Task: estimate the r2SCAN+rVV10 result for a (20-1)-oriented In2Te5 surface (C2/m) (terminated by Te over Te and In).
Answer: cleavage energy E_cl 19.6 meV/Å² and half the trace of the surface stress tensor (tensile positive) 0.1 N/m

Q: What does r2SCAN+rVV10 with HSE06 band edges give for F on Se's site in AgIn5Se8 (P-42m) (site 4n at 0.28 0.28 0.88, in the growth that favours it most)?
A: The defect formation energy E^f for a mid-gap Fermi level is 0.71 eV.

Q: What does DFT-r2SCAN give for a (011)-oriented La4Au3Ge surface (Pmm2) (terminated by La over Au and Ge)?
A: The electron work function is 3.08 eV.

Task: estimate the DFT-r2SCAN result for a C dopant on a N site complexed with a Mg dopant on a B site (C_N–Mg_B) in h-BN (P63/mmc) (remark: C_N–Mg_B(-1) has rearranged away from the named sites).
Answer: association energy (C_N (q = 0) + Mg_B (q = -1) → (C_N–Mg_B) (q = -1), positive if bound) 0.79 eV